Task: estimate the PBE0-D3(BJ) result for gaseous PMe2(OSiMe3).
Answer: d_P-C (central atom-ligand bond) 1.829 Å, d_P-O (central atom-ligand bond) 1.647 Å, IAO net atomic charge on the central phosphorus atom 0.82 e and QTAIM atomic charge q(P) at the central atom 1.83 e